{"formula": "amorphous Si₂N₂O functionalized with NH₂ at 1.7/nm², OH at 3.4/nm² and NH at 3.4/nm²", "case": "SiH4 adsorbed, 1.18 nm² cell", "xc": "transition-state theory on ωB97M-V//r²SCAN+rVV10", "remark": "not checked against measurements; one patch of a glass that a learned potential made; the slab has a lower form", "activation energy for molecular desorption from the Arrhenius equation at 250 °C [eV]": 0.23, "log10(k_des/s⁻¹) for molecular desorption at 150 °C": 11.6, "log10(k_des/s⁻¹) for molecular desorption at 250 °C": 12.2, "log10(k_des/s⁻¹) for molecular desorption at 350 °C": 12.5, "log10(k_des/s⁻¹) for molecular desorption at 450 °C": 12.7}
{"formula": "the gas-phase dissociative ionization e⁻ + CrOF → CrF + O⁺ + 2 e⁻", "xc": "r²SCAN-D4//ωB97X-D3(BJ)", "remark": "not checked against measurements", "0 K thermochemical limit for the reaction [eV]": 19.06}
{"formula": "reaction AlH3(N(CH3)3)* → AlH3* + N(CH3)3* on Ir(111) precovered with 11.6 F per nm²", "case": "1.03 nm² cell", "xc": "harmonic transition-state theory on r²SCAN+rVV10//rev-vdW-DF2", "remark": "the same calculation in rev-vdW-DF2 missed its lab check on clean surfaces' barriers; it may split as it lands; only an estimate, as no saddle converged; may be too fast, as any rise to the separated fragments isn't counted", "lg(k_fwd/s⁻¹) at 200 °C": -19.4, "lg(k_fwd/s⁻¹) at 300 °C": -13.5, "lg(k_fwd/s⁻¹) at 400 °C": -9.4}
{"formula": "amorphous 1:3:6 indium-gallium-zinc oxide", "case": "H that isn't a hydroxyl's at an O vacancy holding one H (charge 0; with one electron trapped on metals)", "xc": "LAK on r²SCAN geometries", "remark": "not checked against measurements; a learned potential made the glass; such forms are almost never the stable ones; some sites may ionize in a larger cell", "isotropic ¹H hyperfine coupling (mean over the 3 sites where it's bonded to 1 In and 1 Zn) [MHz]": 81}
{"formula": "a-SiO₂ (4.1 OH/nm²)", "case": "NH3 adsorbed on a full inhibitor layer of (dimethylamino)trimethylsilane (bound by SiMe3(NMe2) + H* → SiC3H9* + C2H7N; 2.8 per nm²), 1.45 nm² cell, gas at 10 Pa", "xc": "transition-state theory on rev-vdW-DF2//r²SCAN+rVV10", "remark": "r2SCAN+rVV10 missed its lab check on layers' densities and losses; one patch of a glass that a learned potential made; the slab has a lower form", "log10 θ_eq of the intact molecule at 250 °C, neglecting reactions": -8.5}
{"formula": "amorphous 5:1:3 indium-gallium-zinc oxide", "case": "H atom (neighbours In at 1.96 Å (which has 5 O), In at 1.99 Å (5 O); nearest O at 2.81 and 2.82 Å) at an O vacancy holding two H (charge +2; as one H on metal and a hydroxyl; the missing O was bonded to 2 In and 1 Zn; nearest metals In at 2.0 Å, In at 2.1 Å, Zn at 2.3 Å, In at 3.2 Å and Zn at 3.3 Å)", "xc": "LAK on r²SCAN geometries", "remark": "such values missed their lab check, which had only other elements; a learned potential made the glass", "²H quadrupolar coupling constant (C_Q) [MHz]": 0.048, "electric field gradient asymmetry parameter": 0.26}
{"formula": "Al₀.₆₇Sc₀.₃₃N in the flat-layer P6_3/mmc-type hexagonal structure (planarity imposed), 16.7% of cation sites occupied by Ga", "case": "clamped to the wurtzite phase's (0001) plane at 0% biaxial strain, one quasi-random Al24Sc16Ga8N48 cell", "xc": "r²SCAN+rVV10", "effective coordination number of nitrogen": 3.5, "mean bond length of nitrogen atoms [Å]": 1.908}
{"formula": "dissociative electron capture by NiCl to give Ni + Cl⁻ in the gas phase", "xc": "r²SCAN-D4//ωB97X-D3(BJ)", "remark": "not checked against measurements; the double hybrid and the other functionals disagree; an electronic state is unsure", "0 K thermochemical limit for the reaction [eV]": 0.23}
{"formula": "one Ru atom on free-standing monolayer 1H-MoS2 with a 21.8° tilt boundary of pentagons and heptagons, with Mo-Mo bonds", "xc": "RPBE on r²SCAN+rVV10 geometries", "remark": "not checked against measurements; assumes that the spin changes freely; leaving the opening costs more", "activation energy for penetration of the sheet from the site where it lands [eV]": 1.17}
{"formula": "surface reaction SiH(CH₃)₃_ads → SiH(CH₃)₂_ads + CH₃_ads over Mo(110)", "xc": "rev-vdW-DF2", "remark": "this method missed its lab check; it probably has a faster way to split", "activation barrier relative to the adsorbed reactant [eV]": 0.67, "E_TS relative to the gas-phase reactant [eV]": 0.25}
{"formula": "Cl_ad on free-standing ML InSe", "xc": "r²SCAN+rVV10+SOC", "remark": "such values missed their lab check", "transition level ε(+/0) measured from the VBM [eV]": 1.13, "transition level ε(+/0) measured down from the CBM [eV]": 0.92, "(+1/0) charge transition level relative to the vacuum level [eV]": -5.11}
{"formula": "free pair of neutral nickel and hafnium atoms", "case": "lowest electronic state found, relative to the separate atoms", "xc": "scalar-relativistic r²SCAN", "remark": "not checked against measurements; lacks spin-orbit coupling, which matters here", "E_int at R = 1 Å [eV]": 128.7, "E_int at R = 1.1 Å [eV]": 75.72, "E_int at R = 1.2 Å [eV]": 44.01, "E_int at R = 1.3 Å [eV]": 24.95, "E_int at R = 1.4 Å [eV]": 13.56, "E_int at R = 1.5 Å [eV]": 6.576}
{"formula": "(2×2)-O_hcp/Ru(0001) at θ_O = 0.25", "case": "N atom (bonded to 2 C, and to Ru of the surface) of intact adsorbed pyridine, coverage 0.99 per nm²", "xc": "RPBE ΔSCF on r²SCAN+rVV10 geometries", "remark": "not checked against measurements", "core-level N 1s binding-energy shift (relative to N bonded to 2 C in gaseous pyridine, after adding the adsorbate-free surface's work function) [eV]": -0.30}
{"formula": "TiC", "sg": "Fm-3m", "case": "(311) surface, 15.7 Å slab, cut between atomic planes 0.65 Å apart, with C outermost on one side and Ti on the other, reconstructed in a cell of 5.30 × 6.12 Å at 107°, on the side cut with C outermost, for the C atom 0.66 Å below the outermost atom", "xc": "DFT-r2SCAN", "remark": "may depend on the slab's thickness; r2SCAN probably overstates the clean faces' magnetism", "Bader effective charge Q [e]": -0.95, "minimum C-C distance [Å]": 1.37, "magnetic moment on the atom [μ_B]": 0.00}
{"formula": "gas-phase ion-pair dissociation e⁻ + GaF₃(C₂H₄) → GaF₂(C₂H₄)⁺ + F⁻ + e⁻", "xc": "r²SCAN-D4//ωB97X-D3(BJ)", "remark": "not checked against measurements", "0 K thermochemical limit for the reaction [eV]": 9.64}
{"formula": "4H-SiC", "sg": "P63mc", "case": "interstitial H next to interstitial O, 4H polytype, charge 0, spin 1/2, about C1 symmetry, nucleus: C with 4 Si at 1.87 to 1.90 Å, 4.57 Å from the atom with the most spin", "xc": "PBEsol on HSE06 geometries", "remark": "this charge is never the stable one", "¹³C Fermi contact term a [MHz]": 21.2, "dipolar ¹³C hyperfine coupling constant T (A∥ = a_iso + 2T) [MHz]": 1.07, "net unpaired spin inside the atomic Voronoi polyhedron [electrons]": 0.013}